DFT-LDA predicts that the (100) surface of ordered TaAs₀.₅P₀.₅ in Imm2, #44 (5.0 Å thick film) has a DOS near E_F (about ±0.2 eV) of 0.706 states/eV per atom.

DFT (PBE) gives the (110) surface of FeVSb in F4̄3m, #216 (8.1 Å thick film) (remark: doubtful) a work function of 4.25 eV.